DFT results

crystal; space group; case; method; remark; surface formation energy [J m⁻²]
(110) YSc4 surface; I4/m; t_film = 15.5 Å; LDA; doubtful: it includes the strain energy of another functional's geometry; 1.36
(010) Ir3B2 surface; Fdd2; t_film = 9.0 Å; r²SCAN; -; 2.78
(001) MnSe2O5 surface; C2/c; t_film = 7.6 Å; GGA-PBEsol; -; 0.20
(110) GeSiC surface; I41md; t_film = 5.9 Å; HSE; doubtful: it includes the strain energy of another functional's geometry; 1.96
(111) Ca6Mg2O surface; Fm-3m; t_film = 11.7 Å; HSE; doubtful: it includes the strain energy of another functional's geometry; 0.61
(010) YCuSTe surface; P21/c; t_film = 7.4 Å; r²SCAN+SOC; doubtful: it includes the strain energy of another functional's geometry; 0.81
Mg3Zn2; Immm; (100) surface, 8.8 Å film; LDA; -; 1.00
Sc5AsSe5; C2/m; (100) surface, 17.1 Å film; r²SCAN+D3(BJ)-ATM+SOC; doubtful: it includes the strain energy of another functional's geometry; 1.47
(100) ScNbSi surface; I4/mmm; t_film = 5.7 Å; HISS; doubtful: it includes the strain energy of another functional's geometry; 2.15
(001) LaNiGe2 surface; Cmcm; t_film = 6.3 Å; r²SCAN+rVV10; -; 1.41
(10-10) MnFeSi surface; P-62m; t_film = 21.8 Å; PET-OMat-S (machine-learned potential); -; 2.32
(100) Y2ScAu surface; Imm2; t_film = 5.4 Å; SCAN+rVV10; doubtful: it includes the strain energy of another functional's geometry; 1.46
(11-20) CdInPS surface; R3m; t_film = 4.1 Å; HSE03; doubtful: it includes the strain energy of another functional's geometry; 0.42
(101) Mg2TiAu3 surface; P4/mmm; t_film = 12.0 Å; GGA-PBEsol; -; 1.42
(11-20) SrSbAsO6 surface; P312; t_film = 7.7 Å; r²SCAN+rVV10; -; 1.31
(100) Mn5Al surface; Cmmm; t_film = 3.9 Å; PBEsol+SOC; doubtful; 3.00
(100) Ca2PtAu surface; P21/m; t_film = 10.8 Å; SCAN+rVV10; doubtful: it includes the strain energy of another functional's geometry; 0.73
(100) Nb3N surface; Pnma; t_film = 8.2 Å; PET-OMat-S (machine-learned potential); -; 2.10
(100) PtZn3 surface; I4/mmm; t_film = 9.5 Å; AM05; doubtful: it includes the strain energy of another functional's geometry; 1.89
(11-20) PdNiCu2 surface; R-3m; t_film = 7.8 Å; LDA; doubtful: it includes the strain energy of another functional's geometry; 2.18
(100) LaNiRuGe2 surface; I-4m2; t_film = 10.2 Å; LDA; doubtful: it includes the strain energy of another functional's geometry; 1.61
CrRh3; I4/mmm; (100) surface, 5.6 Å film; MACE-MPA-0 (machine-learned potential); -; 2.25
Mg4YCu2; R-3m; (10-11) surface, 8.1 Å film; LDA; doubtful: it includes the strain energy of another functional's geometry; 1.02
Ag2AlBO4; I-4; (100) surface, 12.0 Å film; HSE; -; 1.33